Calculated properties

ωB97M-V//ωB97X-D3(BJ) run on dissociative electron ionisation of an isolated NbO molecule into Nb⁺, neutral O and 2 outgoing electrons (remark: not checked against measurements; unsure, as CCSD(T) disagrees; an atom's spin-orbit lowering may be too small) finished: thermochemical onset at 0 K = 13.96 eV
PBE0-D3(BJ)//ωB97X-D3(BJ) run on gas-phase dissociative electron attachment e⁻ + GaBr3(NCMe) → GaBr2(NCMe)⁻ (as loosely held pieces) + Br, NCMe: acetonitrile (remark: not checked against measurements) finished: thermochemical onset at 0 K = 0.71 eV
r2SCAN-D4//ωB97X-D3(BJ) run on gas-phase dissociative ionization e⁻ + HfCp2H → HfCpH⁺ + Cp + 2 e⁻ (remark: not checked against measurements) finished: thermochemical onset at 0 K = 10.95 eV
CCSD(T)//ωB97X-D3(BJ) run on gas-phase dissociative ionization e⁻ + AlF3(NHMe2) → AlF2(NHMe2)⁺ + F + 2 e⁻ (remark: not checked against measurements) finished: thermochemical onset at 0 K = 13.22 eV
ωB97M-V//ωB97X-D3(BJ) run on gas-phase DEA reaction SnH3(NH2) + e⁻ → SnH2(NH2) + H⁻ (remark: not checked against measurements) finished: thermochemical onset at 0 K = 2.32 eV
B2GP-PLYP-D3(BJ)//ωB97X-D3(BJ) run on gas-phase dissociative ionization e⁻ + ZnH(NEtMe) → Zn(NEtMe) + H⁺ + 2 e⁻ (remark: not checked against measurements) finished: thermochemical onset at 0 K = 16.99 eV
r2SCAN-D4//ωB97X-D3(BJ) run on gas-phase dissociative electron attachment e⁻ + InMe(tBu) → InMe + tBu⁻ (remark: not checked against measurements) finished: thermochemical onset at 0 K = 0.83 eV
r2SCAN-D4//ωB97X-D3(BJ) run on gas-phase dissociative ionization e⁻ + HfF(NMe2) → Hf(NMe2)⁺ + F + 2 e⁻ (remark: not checked against measurements) finished: thermochemical onset at 0 K = 12.61 eV
B2GP-PLYP-D3(BJ)//ωB97X-D3(BJ) run on the gas-phase dissociative ionization e⁻ + GaH(NH2)2 → GaH(NH2)⁺ + NH2 + 2 e⁻ (remark: not checked against measurements) finished: thermochemical onset at 0 K = 10.63 eV
ωB97M-V//ωB97X-D3(BJ) run on gas-phase dissociative electron attachment e⁻ + ZrCp2Me2 → ZrCpMe2⁻ + Cp (remark: not checked against measurements; a ground state's spin is unsure) finished: thermochemical onset at 0 K = 4.05 eV
PBE0-D3(BJ)//ωB97X-D3(BJ) run on electron-induced heterolysis Y(OH)3 → Y(OH)2⁺ + OH⁻ in the gas phase (remark: not checked against measurements) finished: thermochemical onset at 0 K = 9.17 eV
PBE0-D3(BJ)//ωB97X-D3(BJ) run on the gas-phase dissociative ionization e⁻ + Si(iPr)3 → Si(iPr)2 + iPr⁺ + 2 e⁻ (remark: not checked against measurements) finished: thermochemical onset at 0 K = 9.77 eV
B2GP-PLYP-D3(BJ)//ωB97X-D3(BJ) run on electron-induced heterolytic cleavage of gas-phase Cr(OH) into the Cr cation and the OH anion (remark: not checked against measurements) finished: thermochemical onset at 0 K = 8.57 eV
r2SCAN-D4//ωB97X-D3(BJ) run on gas-phase DEA reaction BBr2(SH) + e⁻ → BBr(SH) + Br⁻ (remark: not checked against measurements) finished: thermochemical onset at 0 K = 0.78 eV
CCSD(T)//ωB97X-D3(BJ) run on dissociative attachment of a free electron to NiCl2(PH3) (gas phase, products NiCl(PH3)⁻ and Cl) (remark: not checked against measurements; a large triples correction) finished: thermochemical onset at 0 K = 1.11 eV
r2SCAN-D4//ωB97X-D3(BJ) run on gas-phase dissociative ionization e⁻ + Nb(NtBu)F → Nb(NtBu) + F⁺ + 2 e⁻ (remark: not checked against measurements) finished: thermochemical onset at 0 K = 23.52 eV
B2GP-PLYP-D3(BJ)//ωB97X-D3(BJ) run on the gas-phase dissociative ionization e⁻ + SeCl3 → SeCl2⁺ + Cl + 2 e⁻ (remark: not checked against measurements) finished: thermochemical onset at 0 K = 10.26 eV
r2SCAN-D4//ωB97X-D3(BJ) run on gas-phase dissociative electron attachment e⁻ + AlMe2(CH2tBu) → AlMe2⁻ + CH2tBu (remark: not checked against measurements) finished: thermochemical onset at 0 K = 2.36 eV
ωB97M-V//ωB97X-D3(BJ) run on the gas-phase dissociative ionization e⁻ + WO2Me2 → WO2Me⁺ + CH3 + 2 e⁻ (remark: not checked against measurements) finished: thermochemical onset at 0 K = 12.27 eV
PBE0-D3(BJ)//ωB97X-D3(BJ) run on gas-phase DEA reaction Ni(O)H + e⁻ → NiH + O⁻ (remark: not checked against measurements; a ground state's spin is unsure) finished: thermochemical onset at 0 K = 1.63 eV
ωB97M-V//ωB97X-D3(BJ) run on gas-phase dissociative electron attachment e⁻ + SiCl3(NHMe) → SiCl3 + NHMe⁻ (remark: not checked against measurements) finished: thermochemical onset at 0 K = 4.11 eV
CCSD(T)//ωB97X-D3(BJ) run on ion-pair process e⁻ + ScCl3(C2H4) → [ScCl3]⁻ + [C2H4]⁺ + e⁻ (gas phase) (remark: not checked against measurements) finished: thermochemical onset at 0 K = 9.60 eV
PBE0-D3(BJ)//ωB97X-D3(BJ) run on the gas-phase ion-pair formation e⁻ + Te(SiMe3) → Te⁻ + SiMe3⁺ + e⁻ (remark: not checked against measurements) finished: thermochemical onset at 0 K = 7.25 eV
B2GP-PLYP-D3(BJ)//ωB97X-D3(BJ) run on gas-phase DEA reaction SiF3 + e⁻ → SiF2 + F⁻ (remark: not checked against measurements) finished: thermochemical onset at 0 K = 1.16 eV
r2SCAN-D4//ωB97X-D3(BJ) run on the gas-phase dissociative electron attachment e⁻ + HfCl4(CO) → HfCl3(CO)⁻ + Cl (remark: not checked against measurements) finished: thermochemical onset at 0 K = 2.22 eV
CCSD(T)//ωB97X-D3(BJ) run on the gas-phase dissociative ionization e⁻ + Co(CO)(NO)(OH2) → Co(NO)(OH2) + CO⁺ + 2 e⁻ (remark: not checked against measurements; some of this molecule's thresholds have a large triples correction) finished: thermochemical onset at 0 K = 15.59 eV
r2SCAN-D4//ωB97X-D3(BJ) run on the gas-phase dissociative ionization e⁻ + AlCl2Br → AlCl2⁺ + Br + 2 e⁻ (remark: not checked against measurements) finished: thermochemical onset at 0 K = 12.15 eV
B2GP-PLYP-D3(BJ)//ωB97X-D3(BJ) run on the gas-phase dissociative electron attachment e⁻ + WOCl4(NHMe2) → WCl4(NHMe2)⁻ + O (remark: not checked against measurements) finished: thermochemical onset at 0 K = 4.16 eV
PBE0-D3(BJ)//ωB97X-D3(BJ) run on the gas-phase ion-pair formation e⁻ + SiH3CH2SiH2Me → SiH3CH2SiH2⁺ (rearranged) + CH3⁻ + e⁻, parent molecule: 1,3-disilabutane (remark: not checked against measurements) finished: thermochemical onset at 0 K = 10.36 eV
PBE0-D3(BJ)//ωB97X-D3(BJ) run on gas-phase dissociative ionization e⁻ + GaMe3(SMe2) → GaMe3⁺ + Me2S + 2 e⁻ (remark: not checked against measurements) finished: thermochemical onset at 0 K = 9.03 eV
B2GP-PLYP-D3(BJ)//ωB97X-D3(BJ) run on electron-impact fragmentation of SnOCl2 gas into a rearranged SnOCl⁺ cation and the atomic anion Cl⁻ (remark: not checked against measurements) finished: thermochemical onset at 0 K = 8.03 eV
ωB97M-V//ωB97X-D3(BJ) run on gas-phase dissociative ionization e⁻ + Rh(CO)(CNMe) → Rh(CNMe) + CO⁺ + 2 e⁻, CNMe: methyl isocyanide (remark: not checked against measurements) finished: thermochemical onset at 0 K = 15.91 eV